Computed values

## an O vacancy with added H and F near the interface of amorphous SiO2 on amorphous InGaZnO4, 1.3 Å into the amorphous InGaZnO4 from interface 1
DFT (r2SCAN) results
remark: one site in one model; a lower structure may be missing; not checked against measurements
binding energy (positive if bound) relative to a free H atom and a free F atom (charge +2 before and after): 8.15 eV
binding energy (positive if bound) relative to a free H atom and a free F atom (Fermi level at the VBM of amorphous InGaZnO4): 8.15 eV
binding energy (positive if bound) relative to a free H atom and a free F atom (Fermi level at mid-gap of amorphous InGaZnO4): 8.15 eV
binding energy (positive if bound) relative to a free H atom and a free F atom (Fermi level at the CBM of amorphous InGaZnO4): 8.15 eV